When the MoSe2Te2W(10-11) surface (No. 187) is calculated with r²SCAN+rVV10 (remark: may be polar), the surface formation energy is 0.99 J m⁻².
When the Fe2Pd(001) surface (No. 71) is calculated with r²SCAN, the surface formation energy is 1.98 J m⁻².
When the (101) surface of Zn2GeSiSb4 (I-4) is calculated with r²SCAN (remark: may be polar), the surface formation energy is 0.64 J m⁻².
When the BBeTa(116) surface (No. 119) is calculated with r²SCAN, the surface formation energy is 3.43 J m⁻².